Simulation summary

| compound | symmetry | system | theory | remark | result |
|---|---|---|---|---|---|
| OsRbBr6 | R-3m | at 1 gigapascals | HSE | - | largest on-site spin moment 2.208 μ_B |
| PdTiSi2 | P4/mmm | (001)-plane biaxial strain: +1% | r²SCAN | - | strain perpendicular to the (001) plane -1.071 % |
| C10H10Br4N2Pt | C2/m | - | r2SCAN+D3(BJ) | doubtful | hole conductivity effective mass (directional harmonic mean) 3.146 m_0 |
| ZrHgCu2S2Te2 | C2 | -0.75% uniaxial deformation along [001] | HSE | - | calculated bandgap 1.01 eV |
| NiCo2Mo | I-4m2 | - | GGA-PBEsol | - | heat of formation -0.03 eV/atom |
| Pt2GeSi2 | P63/mmc | - | DFT-LDA | - | density of states N(E) averaged over approximately E_F ± 0.2 eV 0.329 states/eV per atom |
| Ga2Fe2S5 | P-3m1 | - | DFT-LDA | not the ground state; doubtful | volume per atom 16.3 Å^3/atom |
| Nb12Li7S24 | P-1 | - | GGA-PBEsol | - | volume per atom 17.2 Å^3/atom |
| α-Ta2C | P-3m1 | (11-20)-plane biaxial strain: +1.5% | TASK | doubtful | Fermi-surface average of v_F 4.738 10⁵ m/s |
| Nb2Ge | I4/mcm | - | DFT-LDA | doubtful: it includes the strain energy of another functional's geometry | heat of formation -0.41 eV/atom |
| TiFe2In | P4/mmm | spins up-down-up-down | HSE | - | calculated bandgap 0.00 eV |
| Ag2In4BiSbTe4 | C222 | - | PBE0 | - | volume per atom 34.9 Å^3/atom |